trigonal LiTlTcBr6 (P-31c) by r2SCAN+rVV10 → Vzz at the Li nucleus 0.011 ×10²¹ V/m², asymmetry parameter η of the Li EFG tensor 0.04, Li quadrupolar coupling constant CQ (absolute value) 0.010 MHz, highest ν_NQR(Li) 0.005 MHz, Vzz at the Tl nucleus -4.75 ×10²¹ V/m², asymmetry parameter η of the Tl EFG tensor 0.03
tetragonal Ti4Ir5Zn (P4/mmm) by r²SCAN → atomic volume 15 Å3/atom
trigonal AgRhNpO6 (P-31c) by r²SCAN → max. atomic-sphere spin moment ms 1.02 μ_B
rhombohedral Na4TlCe3S8 (R-3m) by r²SCAN → density of states at the Fermi level with spin-orbit coupling 0.98 per eV per atom
triclinic AgNi2F6 (P-1) by r2SCAN+U → 44 component of the elastic stiffness tensor in Voigt notation 29.8 GPa, 55 component of the elastic stiffness tensor in Voigt notation 24.7 GPa, 66 component of the elastic stiffness tensor in Voigt notation 12.7 GPa, 14 component of the elastic stiffness tensor in Voigt notation -1.0 GPa, 15 component of the elastic stiffness tensor in Voigt notation 7.2 GPa, 16 component of the elastic stiffness tensor in Voigt notation -0.7 GPa
MnP-type PdGe (Pnma) by r²SCAN → ΔEf -0.4 eV/atom
BaCa3Si10O6N12 (P1) by r²SCAN → atomic volume 12 Å3/atom
monoclinic Ca6Au2NS (P21/c) by r2SCAN+rVV10 → product of resistivity and electron mean free path along the least favourable axis 38.4 ×10⁻¹⁶ Ω m²